Simulation summary

clean (100) facet of the cubic polymorph of TaN (distorted structure), surface Ta atom (bonded to 5 N, and to Cl and Ta of the adsorbate; 0.5 Å below the adsorbate-free surface's top heavy atom; one of 2 alike) beside intact adsorbed TaCl5, surface coverage 0.65 nm⁻² | r2SCAN ΔSCF on r2SCAN+rVV10 geometries (remark: its lab check passed, but had no case like this; the thin slab distorts; the surface is metastable, as it has a lower form; the slab is probably too thin, so it may be 0.4 eV off) | core-level Ta 4f7/2 binding-energy shift (relative to the substrate's own line) -0.17 eV | initial-state part of the Ta 4f7/2 shift (relative to the substrate's own line) -0.33 eV | final-state (screening) part of the Ta 4f7/2 shift (relative to the substrate's own line) 0.16 eV
amorphous InGaZnO4 with a surface OH density of 6.9 nm⁻², Ta atom (in C8H19N2Ta; bonded to 2 N, and to 3 O of the surface) of the adsorbed product of the step O-H* + O-Ta(NtBu)(NEt2)2* → (O)2Ta(NtBu)(NEt2)* + HNEt2 (earlier: Ta(NtBu)(NEt2)3 binds at O-H and loses NEt2 as HNEt2), surface coverage 0.86 nm⁻² | HSE06 ΔSCF on r2SCAN+rVV10 geometries (remark: not checked against measurements; one small patch, and a learned potential made the glass; the surface is metastable, as it has a lower form; the product may have lower forms; less sure for a transition metal in a compound) | core-level Ta 4f7/2 binding-energy shift (relative to Ta bonded to 4 N in gaseous Ta(NtBu)(NEt2)3) -0.01 eV
bare AlN(10-10), Ta atom (in Cl4Ta; bonded to 4 Cl, and to 2 N of the surface) of reacted TaCl5 (split into Cl4Ta (on Al and N) and Cl (on Al)), coverage 1.08 per nm² | HSE06 ΔSCF on r2SCAN+rVV10 geometries (remark: not checked against measurements; other products may be lower; less sure for a transition metal in a compound) | core-level Ta 4f7/2 binding-energy shift (relative to Ta bonded to 5 Cl in gaseous TaCl5) -3.08 eV
amorphous Ta2O5 with 4.7 OH per nm², surface Ta atom (bonded to 5 O, and to O of the adsorbate; 1.9 Å below the adsorbate-free surface's top heavy atom) beside intact adsorbed EtOH, coverage 0.79 per nm² | HSE06 ΔSCF on r2SCAN+rVV10 geometries (remark: its lab check passed, but had no case like this; one small patch, and a learned potential made the glass; the surface is metastable, as it has a lower form; less sure for a transition metal in a compound) | core-level Ta 4f7/2 binding-energy shift (relative to the substrate's own line) 0.36 eV
H-covered Ge(100)-p(2×1) with all dimers doubly occupied (one H per dimer Ge), Ta atom (in C8H24N4Ta; bonded to 4 N, and to Ge of the surface) of the adsorbed product of the step Ge-H* + Ta(NMe2)5 → Ge-Ta(NMe2)4* + HNMe2, surface coverage 0.78 nm⁻² | r2SCAN ΔSCF on r2SCAN+rVV10 geometries (remark: not checked against measurements; the product may have lower forms; less sure, as electrons probably drifted into a level that the hole pulls down; less sure for a transition metal in a compound) | core-level Ta 4f7/2 binding-energy shift (relative to Ta bonded to 5 N in gaseous Ta(NMe2)5) 0.41 eV | final-state (screening) part of the Ta 4f7/2 shift (relative to Ta bonded to 5 N in gaseous Ta(NMe2)5) -1.27 eV